Task: estimate the r2SCAN result for Bi on the P site (Bi_P) in Cr₆AlP (space group No. 200) (on 1 of 4 sublattice sites).
Answer: density of states within about 0.4 eV of the Fermi level 0.698 states/eV per atom

Q: What does vdW-DF give for a neutral V-on-W antisite in ZrV4W (space group F-43m) (24-atom cell)?
A: The density of states within about 0.4 eV of the Fermi level is 1.379 states/eV per atom.

Task: estimate the r2SCAN result for Ta₃VPt₄ (space group No. 42).
Answer: density of states within about 0.4 eV of the Fermi level 0.579 states/eV per atom, spin polarisation near the Fermi level -19.85 %, largest spin moment on one atom 1.516 μB and energy of mixing from VPt and TaPt in the Pmma structure -31.65 meV/atom

Q: What does GFN1-xTB (tight binding) give for Mo3VSe8 (space group Pmm2) (remark: doubtful: it relaxed to a cell whose proportions differ from the given one's by over 8%)?
A: The density of states within about 0.4 eV of the Fermi level is 0.539 states/eV per atom.

Task: estimate the HSE06 result for a neutral Zn vacancy in LaAg2Zn (space group R-3m) (32-atom cell).
Answer: density of states within about 0.4 eV of the Fermi level 0.543 states/eV per atom

Task: estimate the r²SCAN+D3(BJ) result for Na substituting for Si in YSi2 (space group P6/mmm) (6.25% Na) (remark: doubtful).
Answer: density of states within about 0.4 eV of the Fermi level 0.456 states/eV per atom

Task: estimate the r²SCAN+SOC result for WMo3C4 (space group Pmn21).
Answer: density of states within about 0.4 eV of the Fermi level 0.198 states/eV per atom

Q: What does r2SCAN give for Si on the Ga site (Si_Ga) (12-fold site) in Y₇Ga₃N₂ (space group No. 10) (on 1 of 6 sublattice sites)?
A: The density of states within about 0.4 eV of the Fermi level is 0.422 states/eV per atom.